Compound	Symmetry	Case	Functional	Remark	E(0/-) - E_VBM [eV]	E_CBM - E(0/-) [eV]
alpha-quartz silica	P3221	Y_Si	DD-RSH-CAM	a charge may not be stable; the host's gap may be too wide; this method missed its lab check	3.94	6.98